DFT results

- H-covered Si(001)-2×1, reaction SnCl2(g) + H* → SnHCl2* (insertion in a surface bond) at a surface Si atom, 2.36 nm² cell: transition-state theory on HSE06-D3(BJ)//r2SCAN+rVV10 (remark: not checked against measurements) decadic logarithm of the unimolecular rate constant (s⁻¹) for reaction of the adsorbed complex at 800 °C 5.9, decadic logarithm of the unimolecular rate constant (s⁻¹) for reaction of the adsorbed complex at 1000 °C 7.0